Calculated properties

1. TaNbO5 (Pnma): r2SCAN B_0 109 GPa
2. Sc2ZrO5 (Cmcm): r2SCAN B_0 167 GPa